Computed values

## triply Ge-backbonded Ge dangling-bond defect with additional Cl close to where SiO2 meets the (001) face of germanium, Ge side of interface 2, d = 1.0 Å
DFT (r2SCAN) results
remark: one site in one model; the site was built around H, so may be tight; a lower structure may be missing; not checked against measurements
E(products) − E(reactants) for passivation by atom exchange with molecular Cl2, with ε_F at germanium midgap: -1.53 eV
passivation reaction energy ΔE_r (products minus reactants, HCl source, 1/2 H2 by-product, E_F at mid-gap of Ge): -0.56 eV

## a Si dangling bond (backed by two Si and one Ge) with added Cl near the interface of SiO2 on Si0.5Ge0.5(001) strained to Si, 0.8 Å into the Si0.5Ge0.5 from interface 2
HISS results
remark: one site in one model; the site was built around H, so may be tight; a lower structure may be missing; not checked against measurements
E_pass (vs. Cl2 molecules, E_F at Si0.5Ge0.5 midgap, exothermic if negative): -2.15 eV
ΔE_pass for HCl → 1/2 H2 passivation (exothermic < 0), E_F at midgap of Si0.5Ge0.5: -1.13 eV

## triply Ge-backbonded Ge dangling-bond defect with additional Cl close to where GeO2 meets the (001) face of germanium, Ge side of interface 2, d = 1.4 Å
HISS results
remark: one site in one model; the site was built around H, so may be tight; a lower structure may be missing; not checked against measurements
E(products) − E(reactants) for passivation by atom exchange with molecular Cl2, with ε_F at germanium midgap: -0.95 eV
passivation reaction energy ΔE_r (products minus reactants, HCl source, 1/2 H2 by-product, E_F at mid-gap of Ge): 0.07 eV